| Compound | System | Functional | Remark | Result |
|---|---|---|---|---|
| vacuum-separated Hf0.5Zr0.5O2 (011) slab containing 8 cation planes and constructed from the non-centrosymmetric orthorhombic structure (space group Pca2_1) | polar axis: c, ordering: alternate Hf/Zr planes, surface substitution: O → NH, count on each face: 3 per 37 Å² cell | r²SCAN on r²SCAN+rVV10 geometries | not checked against measurements; includes the effect of the field from its faces' net charge; it may have no barrier to the lower form; only metastable | excess energy per surface area (mean of both faces, relative to the crystal and free NH3 and H2O at 0 K) 3.099 J/m²; energy relative to the bulk monoclinic (P21/c) phase and free NH3 and H2O at 0 K 960.7 meV per cation |
| vacuum-separated HfO2 (011) slab containing 8 cation planes and constructed from the non-centrosymmetric orthorhombic structure (space group Pca2_1) | polar axis: c, in-plane lattice: relaxed, areas: as cut, surfaces: bare, face labels: by as-cut polarization | one-shot HSE06 on r²SCAN+rVV10 orbitals and geometries | not checked against measurements; the film left that phase as it relaxed, and what it became depends on the search | excess energy per surface area (mean of both faces, relative to the crystal) 0.970 J/m²; energy relative to the bulk monoclinic (P21/c) phase 353.0 meV per cation |
| slab model of the tetragonal ZrO2 (112) surface (P42/nmc, free-standing, 8 cation layers) | indices referred to a 3.6 × 3.6 × 5.2 Å cell, in-plane lattice parameters optimized, as-cut areas used, clean surfaces | PBEsol on r²SCAN+rVV10 geometries | not checked against measurements; the film left that phase as it relaxed, and what it became depends on the search | excess energy per surface area (mean of both faces, relative to the crystal) 1.161 J/m²; energy relative to the bulk monoclinic (P21/c) phase 413.6 meV per cation; magnitude of the difference between its faces' vacuum levels 0.00 eV |